AgIn₂Se₄ [P4̄2m]
functional: r²SCAN+rVV10
optical reflectivity R at 450 nm: 22 %
optical reflectivity R at 550 nm: 17 %
optical reflectivity R at 633 nm: 13 %
optical reflectivity R at 650 nm: 13 %

SrPdIn [C2/m]
functional: r2SCAN
optical reflectivity R at 450 nm: 45 %
optical reflectivity R at 550 nm: 60 %
optical reflectivity R at 633 nm: 68 %
optical reflectivity R at 650 nm: 69 %

La₃Cu₆Ga₅ [Immm]
functional: r2SCAN
optical reflectivity R at 450 nm: 53 %
optical reflectivity R at 550 nm: 54 %
optical reflectivity R at 633 nm: 55 %
optical reflectivity R at 650 nm: 56 %

CeZnGa [P6₃/mmc]
functional: r2SCAN
optical reflectivity R at 450 nm: 38 %
optical reflectivity R at 550 nm: 54 %
optical reflectivity R at 633 nm: 54 %
optical reflectivity R at 650 nm: 54 %